DFT results

Crystal  Symmetry  Theory  Remark  Energy relative to the ordered P2/c structure [meV atom⁻¹]
Hf2N2O  P-1  DFT-PBEsol  -  10.34
LuTaO4 (lutetium tantalate)  C2  HSEsol  doubtful: it includes the strain energy of another functional's geometry  74.70